First-principles data

Within RPBE on rescaled rev-vdW-DF2 geometries, a single Cu-for-W substitution in the uppermost atomic plane of W(100) (remark: the same calculation in rev-vdW-DF2 missed its lab check on pure metals; a whole plane shifted sideways, so it may depend on the slab's size) is found to have an E_f(Cu_W) with respect to solid Cu and W of -0.50 eV and an energy of segregation from the corresponding site 4.6 Å deep to this site (negative if favorable) of -2.13 eV.
Within ωB97M-V/C-PCM//B3LYP-D4, the aqueous cleavage of the Si-Si bond of Si(OH)-Si under the dimer of a nine-atom cage cut from Si(100) and capped with H (a cluster model of silicon) by HF (microsolvated by 3 extra waters, 1 mol/L etchant, associative route) (remark: this method missed its lab check; the change with temperature is unreliable) is found to have a log10 of the per-bond transition state theory rate in s⁻¹ at 80 °C in 1 M etchant of -1.3.
A C atom (in C2H6Al; bonded to 3 H and Al) of reacted AlMe3 (split into C2H6Al (on Al and O) and CH3 (on Al)) on bare non-crystalline Al2O3 (0.90 nm⁻² coverage) was studied in PBEsol ΔSCF on r2SCAN+rVV10 geometries (remark: not checked against measurements; one small patch, and a learned potential made the glass; other products may be lower), where its C 1s core-level shift with respect to C bound to 3 H and Al in gaseous TMA equals 0.29 eV.
tetragonal (P4mm) PbTiO3(001) sandwiched between RuO2-terminated SrRuO3(001) electrodes under short-circuit conditions (17 cation planes thick, ending in PbO, cubic perovskite SrRuO3 strained to fit the film, abrupt single-domain model, with Ba in place of all the outermost cations at its top interface, polarized away from the top interface) was studied in HSE06 band edges on the r2SCAN+rVV10 line-up (remark: this method missed its lab check; sensitive to spin; a band edge is near the Fermi level in r2SCAN+rVV10, so carriers may spill into the film), where its n-type SBH (polarization away from the interface) equals 2.10 eV, its φBn at the interface where P points from the film into the electrode equals 0.61 eV, its hole Schottky barrier height with polarization pointing away from the interface equals 0.76 eV and its Φp (P pointing toward the interface) equals 2.25 eV.
Br2 on Si(100)-(2×1) with each dimer atom capped by a single H (non-dissociative adsorption, θ = 0.85 nm⁻²) was studied in r2SCAN+rVV10 (remark: not checked against measurements; at best metastable, as a reacted form is lower in r2SCAN+rVV10), where its ΔE_ads (negative means binding) equals -0.36 eV.
Within harmonic transition-state theory on optB88-vdW//rev-vdW-DF2, the reaction CH2NH* → CH2* + NH* on Ru(10-15) (remark: the same calculation in rev-vdW-DF2 missed its lab check on barriers) is found to have a log10 of the forward rate constant in s⁻¹ at 200 °C of 1.0, a log10 of the forward rate constant in s⁻¹ at 300 °C of 3.1, a log10 of the forward rate constant in s⁻¹ at 400 °C of 4.6, a log10(k_rev/s⁻¹) at 300 °C, per site at unit coverages of -0.3 and a reactive sticking coefficient at 300 °C (log10) of 0.0.
the reaction chd* → cyclo[CH2CHCHCHCHCH]* + H* on Si-terminated C54-TiSi2(111) (chd: 1,3-cyclohexadiene) was studied in optB88-vdW//rev-vdW-DF2 (remark: not checked against measurements), where its surface reaction energy ΔE, each adsorbate in its own cell equals 0.20 eV.
Within r2SCAN+rVV10, an inhibitor layer of butylphosphonic acid (bound by BuPO3H2 + OH* → PC4H10O3* + H2O) on a-SiO2 (4.1 OH/nm²) (supercell area 1.45 nm², surface density 0.7 molecules per nm²) (remark: one patch of a glass that a learned potential made; the reference surface relaxed to a lower form; the slab has a lower form) is found to have a slab HOMO energy vs. vacuum of -7.89 eV and a conduction-band edge of the slab with respect to the vacuum level of -1.56 eV.
a ferroelectric o-phase (Pca21) Hf0.5Zr0.5O2 (001) layer between two grounded Zr (0001) contacts (8 cation planes thick, ordered alloy, hcp Zr strained to fit the film, abrupt single-domain model, polarization counted from cubic fluorite, at the interface that the polarization points toward) was studied in r2SCAN+rVV10 (remark: not checked against measurements; the electrode is strained by up to 6.6%; an electrode reconstructed), where its areal density of Hf(film)–Zr(electrode) contacts equals 16.4 per nm², its minimum distance between Hf in the film and Zr in the electrode equals 3.09 Å and its mean contact distance d(Hf_film–Zr_electrode) equals 3.43 Å.
Within r2SCAN with HSE06 band edges, interstitial titanium in Hf1 O4 Zr1 (space group Cmmm, No. 65) (remark: a lower state may be missing; less sure for a partly filled d or f shell; the host's gap may be too narrow) is found to have a (+3/+2) triple donor level above the valence band of 3.56 eV, a (+3/+2) triple donor level below the conduction band of 1.74 eV, a (+2/+1) double donor level above the valence band of 4.21 eV and a (+2/+1) double donor level below the conduction band of 1.08 eV.
Within r2SCAN meta-GGA, an O atom (bonded to 2 In and 2 Ga; 3.72 Å from the defect) at interstitial H (charge +1; as a hydroxyl; nearest metals Ga at 2.4 Å, In at 2.6 Å, Ga at 2.9 Å, In at 3.0 Å and In at 3.2 Å) in amorphous indium gallium oxide with an atomic In:Ga ratio of 1:1 (remark: not checked against measurements; a learned potential made the glass; without the cell's charged background, about 0.2 eV higher per unit of positive charge; with the core hole its sign may differ) is found to have an initial-state O 1s core-level shift (CLS) from the mean O binding energy in the defect-free film of 1.13 eV and an initial-state O 1s core-level binding energy shift relative to the same atom in the defect-free structure of 0.14 eV.
An O atom (of a hydroxyl; neighbours Zn at 1.96 Å (which has 4 O), Zn at 2.10 Å (5 O), Zn at 2.13 Å (4 O); H at 0.981 Å; 0.98 Å from the defect) at interstitial H (charge +1; as a hydroxyl; nearest metals Zn at 2.5 Å, Zn at 2.5 Å, Zn at 2.6 Å, Zn at 2.6 Å and Zn at 2.6 Å) in amorphous In-Zn oxide (In:Zn = 1:3) (1 eV broadening, energy scale calibrated to ZnO's measured peak) was studied in r2SCAN with a full core hole (remark: not checked against measurements; a learned potential made the glass; includes a lasting rearrangement of the glass), where its oxygen K-edge photoabsorption cross section at peak 1 of 2 equals 1.21 Mb and its cross section at the 2nd of 2 maxima in the O K-edge NEXAFS equals 0.49 Mb.
the reaction 1/2 [NiCl2]2(g) + 5/2 SiH3N(CH3)2(g) → NiSi2(s) + 1/2 SiCl4(g) + 5/2 HN(CH3)2(g) + 5/2 H2(g) was studied in rev-vdW-DF2 (remark: this method missed its lab check, putting depositions too far uphill), where its ΔE_rxn (electronic) equals -3.23 eV, its free energy of reaction, ΔGr, at 200 °C and a partial pressure of 1 bar for each gas equals -4.20 eV, its free energy of reaction, ΔGr, at 300 °C and a partial pressure of 1 bar for each gas equals -4.41 eV and its free energy of reaction, ΔGr, at 400 °C and a partial pressure of 1 bar for each gas equals -4.63 eV.
the gas-phase dissociative electron attachment e⁻ + BCl2(OSiMe3) → BCl(OSiMe3) + Cl⁻ was studied in PBE0-D3(BJ)//ωB97X-D3(BJ) (remark: not checked against measurements), where its thermochemical threshold at 0 K equals 1.56 eV.
Within r2SCAN meta-GGA, Si migration by the vacancy mechanism in WC (space group P-6m2) (on C's site, paired with a vacancy of C) (remark: not checked against measurements; activation energies built on it missed their lab check) is found to have a barrier to migration parallel to the (001) plane of 3.69 eV, an upper-bound activation energy for migration in three dimensions of 6.80 eV and a highest saddle-point energy for solute jumps, relative to the most stable solute–vacancy pair of 2.36 eV.
CH3CHCH(ads) → CH3CCH(ads) + H(ads) on NiAl(110) with mixed Al/Ni termination was studied in RPBE//rev-vdW-DF2, where its reaction barrier measured from the adsorbed reactant equals 0.80 eV.
Within r2SCAN + Landauer transport, the Σ27 (115)[1-10] symmetric tilt grain boundary in CsCl-type RuAl (remark: this method missed its lab check on pure metals' clean boundaries; may not be converged) is found to have a specific resistance (resistance × area) of 0.783 fΩ m², a ⟨R⟩, average electron reflection probability of 50.4 % and a specific Landauer conductance (per unit area) of 0.6438 ×10¹⁵ S/m².
Within r2SCAN on HSE06 geometries, O on C's site next to interstitial F in 4H-SiC (space group P63mc) (4H polytype, charge 0, spin 1/2, on the quasi-cubic site of C, about Cs symmetry) is found to have a spin population summed over all C atoms of 0.24 electrons, a spin population summed over all F atoms of 0.02 electrons, a spin population summed over all O atoms of 0.01 electrons and a spin population summed over all Si atoms of 0.73 electrons.
Within r2SCAN-D4/SMD//B3LYP-D4, the Si–C bond-breaking reaction of Si(CH2SiH3)2F-CH2SiH3 (a cluster modeling SiC or SiCO) with HF2⁻ in water (direct mechanism with no adduct intermediate, 3 additional explicit waters, etchant concentration 1 mol/L) (remark: this method missed its lab check; the change with temperature is unreliable; B3LYP-D4 and ωB97M-V disagree, so the saddle may be misplaced) is found to have a log10 of the per-bond transition state theory rate in s⁻¹ at 80 °C in 1 M etchant of -10.1.
Within ωB97M-V//r2SCAN+rVV10, H2 adsorbed on a full inhibitor layer of hexafluoroacetylacetone (enol) (bound by Hhfac + NH2* → C5HO2F6* + NH3; 1.7 per nm²) on amorphous Si3N4 with 4.3 NH2 and 4.3 NH per 100 Å² of surface (in-plane cell area 1.16 nm²) (remark: r2SCAN+rVV10 missed its lab check on layers' densities and losses; one patch of a glass that a learned potential made; the slab has a lower form) is found to have an energy of molecular adsorption, with negative values meaning bound of -0.07 eV.
An O atom (bonded to 2 In and 1 Ga at 1.78 to 2.17 Å) in amorphous In-Ga-Zn oxide (In:Ga:Zn = 2:2:1) (defect-free, quenched sample 7) was studied in r2SCAN with semicore states (remark: such values missed their lab check; a learned potential made the glass), where its ¹⁷O C_Q equals 4.69 MHz.
Ca3 Ga4 Ni4 (space group I-43m, No. 217) (after r2SCAN structural relaxation) was studied in HSE06 hybrid DFT, where its average Fermi velocity equals 5.27 ×10⁵ m/s.
Within r2SCAN+rVV10, a shorted capacitor of polar (Pca21) Hf0.5Zr0.5O2 (001) on W(110) and under Mo(110) (8 cation planes thick, ordered alloy, bcc W and bcc Mo strained to fit the film, abrupt single-domain model, polarization counted from cubic fluorite, polarized toward the top interface, at the interface that the polarization points toward) (remark: not checked against measurements; the film reconstructed here) is found to have a film–electrode spacing, measured from the outermost cations to the first electrode plane of 2.56 Å, a rumpling of the electrode's first atomic plane of 0.31 Å, an areal charge density σ of the nearer electrode half from Bader analysis of 0.39 e/nm², a Bader atomic charge averaged over the film's outermost O atoms of -1.26 e and a max. height of film O above the film's terminating cation layer of 1.10 Å.
The reaction N-H* + Hf(NMe2)4 → N-Hf(NMe2)3* + HNMe2 (first ligand exchange) on AlN(10-10) surface terminated by one NH2 per top-layer Al and one H per top-layer N (in-plane supercell area 0.93 nm²) was studied in r2SCAN+rVV10, where its interatomic distance of the newly created Hf-N bond in the reaction product equals 2.08 Å.